Computed values

When RbNa2TaSe4 in I-42m is calculated with r²SCAN+D3(BJ), the mean electron mass is 1.04 electron masses.
We ran LDA (VWN) on Ba2ZrNbO6 in Fm-3m (at 6 GPa) and found that its density of states within about 0.2 eV of the Fermi level is 0.201 states/eV per atom.
We ran HISS on Hg7Se4Te3 in R3m and found that its theoretical band gap is 0.00 eV.
We ran rev-vdW-DF2 on Sn2GePb5 in Cmm2 and found that its theoretical band gap is 0.00 eV.